First-principles data

Compound  Symmetry  Functional  Remark  Cell volume per atom [A^3/atom]
rhombohedral AlAsTe₂  R3m, No. 160  PBEsol  -  25.2
tetragonal RhIn₂  I4/mcm, No. 140  r2SCAN  doubtful  21.1